Computed values

1. clean InP(110) surface after uptake of 2.0 O atoms/nm², removal of one surface atom as InO(g), in-plane supercell area: 1.47 nm2: HSE06//r2SCAN+rVV10 (remark: not checked against measurements; a rebuilt layer, which a real surface needn't reach; an upper bound; its electronic state is in doubt) removal energy of the most easily removed site found, with surface species providing any ligands 7.28 eV
2. initially bare Au(100), after adsorbing 23.8 F per nm², removal of one surface atom as AuF3(g), 1.34 nm² cell: RPBE//r2SCAN+rVV10 (remark: not checked against measurements; a rebuilt layer, which a real surface needn't reach; an upper bound) removal energy of the most easily removed site found, with surface species providing any ligands 1.09 eV
3. clean TiN(100) surface after uptake of 8.4 I atoms/nm², removal of one surface atom as TiI(g), in-plane supercell area: 0.71 nm2: r2SCAN+rVV10 (remark: not checked against measurements; an upper bound) removal energy of the most easily removed site found, with surface species providing any ligands 6.94 eV
4. S-covered Ru(10-10) at a coverage of 13.1 S atoms/nm², starting from the clean surface, removal of one surface atom as Ru(g), in-plane supercell area: 0.92 nm2: r2SCAN+rVV10 (remark: not checked against measurements; a rebuilt layer, which a real surface needn't reach; an upper bound; r2SCAN+rVV10's magnetism here may be an artefact) removal energy of the most easily removed site found, with surface species providing any ligands 7.82 eV
5. initially bare cubic TaN(100), after replacing 7.8 N per nm² by 2 O each, removal of one surface atom as TaO2(g), 0.77 nm² cell: RPBE//r2SCAN+rVV10 (remark: not checked against measurements; a rebuilt layer, which a real surface needn't reach; an upper bound; r2SCAN+rVV10's magnetism here may be an artefact; the slab may be too thin; the starting surface has a lower form) removal energy of the most easily removed site found, with surface species providing any ligands 6.72 eV
6. aminated monoclinic HfO2(001) (3.8 bridging NH2/nm², 3.8 bridging OH/nm²) after adsorption of 5.7 HF/nm², removal of one surface atom as HfF4(g), in-plane supercell area: 1.05 nm2: RPBE//r2SCAN+rVV10 (remark: not checked against measurements; a rebuilt layer, which a real surface needn't reach; an upper bound; the starting surface has a lower form) removal energy of the most easily removed site found, with surface species providing any ligands 3.11 eV
7. initially clean monoclinic WO3(001) with 2.8 HBr per nm² adsorbed, removal of one surface atom as H2O(g), in-plane supercell area: 1.08 nm2: r2SCAN+rVV10 (remark: not checked against measurements; an upper bound) removal energy of the most easily removed site found, with surface species providing any ligands 1.30 eV
8. mixed H/Cl-terminated Ge(110), made from the one-H-per-top-Ge-atom surface by replacing 8.8 H per nm² with Cl, removal of one surface atom as GeCl4(g), in-plane supercell area: 1.36 nm2: HSE06//r2SCAN+rVV10 (remark: not checked against measurements; an upper bound) removal energy of the most easily removed site found, with surface species providing any ligands 1.16 eV
9. initially bare anatase TiO2(001), after adsorbing 10.9 HBr per nm², removal of one surface atom as TiBr4(g), 1.28 nm² cell: RPBE//r2SCAN+rVV10 (remark: not checked against measurements; a lower structure may exist; a rebuilt layer, which a real surface needn't reach; an upper bound; the starting surface has a lower form) removal energy of the most easily removed site found, with surface species providing any ligands -1.12 eV
10. GaN(10-10), with one NH2 on each top Ga and one H on each top N, after adsorbing 1.0 HCl per nm², removal of one surface atom as NH3(g), 0.99 nm² cell: rev-vdW-DF2//r2SCAN+rVV10 (remark: not checked against measurements; an upper bound) removal energy of the most easily removed site found, with surface species providing any ligands 0.43 eV
11. amorphous Si2N2O functionalized with 1.7 NH2, 3.4 OH and 3.4 NH nm⁻², plus 3.4 adsorbed HCl nm⁻², removal of one surface atom as SiCl4(g), in-plane supercell area: 1.18 nm2: RPBE//r2SCAN+rVV10 (remark: not checked against measurements; a rebuilt layer, which a real surface needn't reach; an upper bound; one patch of a glass that a learned potential made; the starting surface has a lower form) removal energy of the most easily removed site found, with surface species providing any ligands 4.51 eV
12. initially bare Si(111), with adatoms and rest atoms (2×2), after adsorbing 19.5 F per nm², removal of one surface atom as SiF4(g), 1.53 nm² cell: RPBE//r2SCAN+rVV10 (remark: not checked against measurements; a rebuilt layer, which a real surface needn't reach; an upper bound) removal energy of the most easily removed site found, with surface species providing any ligands 0.17 eV
13. initially bare GaAs(110), after adsorbing 4.4 O per nm², removal of one surface atom as AsO(g), 1.35 nm² cell: RPBE//r2SCAN+rVV10 (remark: not checked against measurements; a rebuilt layer, which a real surface needn't reach; an upper bound) removal energy of the most easily removed site found, with surface species providing any ligands 3.21 eV
14. S-covered Ag(111) at a coverage of 6.9 S atoms/nm², starting from the clean surface, removal of one surface atom as Ag(g), in-plane supercell area: 0.86 nm2: r2SCAN+rVV10 (remark: not checked against measurements; a rebuilt layer, which a real surface needn't reach; an upper bound) removal energy of the most easily removed site found, with surface species providing any ligands 3.19 eV
15. N-covered W(110) at a coverage of 4.7 N atoms/nm², starting from the clean surface, removal of one surface atom as W(g), in-plane supercell area: 0.85 nm2: r2SCAN+rVV10 (remark: not checked against measurements; an upper bound) removal energy of the most easily removed site found, with surface species providing any ligands 9.56 eV
16. diamond(100) slab with O surface coverage of 7.9 atoms per square nanometre, built from the bare (2×1) surface with symmetric dimers, removal of one surface atom as CO(g), in-plane supercell area: 1.01 nm2: HSE06//r2SCAN+rVV10 (remark: not checked against measurements; a rebuilt layer, which a real surface needn't reach; an upper bound; r2SCAN+rVV10's magnetism here may be an artefact) removal energy of the most easily removed site found, with surface species providing any ligands 2.24 eV
17. initially bare ZrN(100), after replacing 4.8 N per nm² by 3 F each, removal of one surface atom as ZrF4(g), 0.84 nm² cell: rev-vdW-DF2//r2SCAN+rVV10 (remark: not checked against measurements; a rebuilt layer, which a real surface needn't reach; an upper bound) removal energy of the most easily removed site found, with surface species providing any ligands 2.45 eV
18. initially bare Ir(100), after adsorbing 10.2 F per nm², removal of one surface atom as IrF6(g), 1.18 nm² cell: r2SCAN+rVV10 (remark: not checked against measurements; an upper bound) removal energy of the most easily removed site found, with surface species providing any ligands 6.42 eV
19. 2.9 HF/nm² adsorbed on fluorinated α-Al2O3(0001) with an initial bridging-F coverage of 15.3 nm⁻², removal of one surface atom as H2O(g), in-plane supercell area: 1.37 nm2: r2SCAN+rVV10 (remark: not checked against measurements; a rebuilt layer, which a real surface needn't reach; an upper bound) removal energy of the most easily removed site found, with surface species providing any ligands 1.20 eV
20. H-terminated 4H-SiC(000-1) (one H per top C atom) after adsorption of 6.1 HF per nm², removal of one surface atom as SiF4(g), in-plane supercell area: 0.98 nm2: RPBE//r2SCAN+rVV10 (remark: not checked against measurements; a rebuilt layer, which a real surface needn't reach; an upper bound; on the hexagonally stacked one of this polytype's two terraces) removal energy of the most easily removed site found, with surface species providing any ligands 2.00 eV
21. initially bare β-Si3N4(10-10) surface after substitution of 3 Br for each of 4.5 N atoms per nm², removal of one surface atom as SiBr4(g), in-plane supercell area: 1.32 nm2: RPBE//r2SCAN+rVV10 (remark: not checked against measurements; a rebuilt layer, which a real surface needn't reach; an upper bound) removal energy of the most easily removed site found, with surface species providing any ligands 1.28 eV
22. initially clean amorphous InGaZnO4 after adsorption of 3.4 HF/nm², removal of one surface atom as ZnF2(g), in-plane supercell area: 1.16 nm2: r2SCAN+rVV10 (remark: not checked against measurements; a rebuilt layer, which a real surface needn't reach; an upper bound; one patch of a glass that a learned potential made) removal energy of the most easily removed site found, with surface species providing any ligands 4.20 eV